DFT results

crystal & symmetry & system & functional & remark & result \\
\hline
C4H16Cl6N2Pt & Immm & -1.6% uniaxial strain along [100] & rVV10 & doubtful & hole eff. mass (directional harmonic avg.) 4.874 mₑ \\
rhombohedral CdMg2S2Se & #160 & - & r²SCAN-L & - & formation energy from the elements -1.3 eV/atom \\
Zr3O & P6322 & -0.5% biaxial strain in the (0001) plane & PBEsol & - & DOS within ~0.2 eV of EF 0.706 states/eV per atom; strain energy 0.706 meV atom⁻¹; direction-averaged in-plane stress σip (positive for tension) -1.272 GPa \\
triclinic ZrS2I2 & #2 & +1.5% (001) biaxial strain, out-of-plane dimension fixed & SevenNet-0+D3(BJ) (machine-learned potential) & - & strain energy 2.459 meV atom⁻¹; direction-averaged in-plane stress σip (positive for tension) 0.867 GPa \\